First-principles data

Crystal; Space group; System; Method; Remark; Magnetic moment [μB/atom]
FePd2PtNi4; Pmmm; on the lattice of FeCo2PtNi4; HISS; -; 0.99
CdMn3Se2Te2; R3m; at 1 GPa; HSE06 hybrid DFT; not the ground state; 1.88
pyrite-type NiF2; -; -; BEEF-vdW; -; 0.67
Y2TiFe3Ge4; C222; on the lattice of Y2MnFe3Ge4; r2SCAN meta-GGA; -; 0.63
TiIrCoPt; F-43m; -; HSE06 hybrid DFT; doubtful; 0.42
Rb2AgCrI6; P-3m1; spins alternating (10-10) planes; r2SCAN meta-GGA; -; 0.00
MnFePtNi; Pmmm; at 1.5 GPa; TPSS; -; 0.00
HfCoNi4; F-43m; -; r2SCAN meta-GGA; -; 0.42
Co2CrGaO6; R3; -0.8% biaxial strain in the (0001) plane; WC; -; 0.30
Pb3ZrTiRuO9; Amm2; +2.4% biaxial strain in the (100) plane; WC; -; 0.12
Cs2NaVI6; P-3m1; -; DFT-LDA; -; 0.20
Rh3Co5; I-4m2; -; DFT (PBEsol); -; 1.13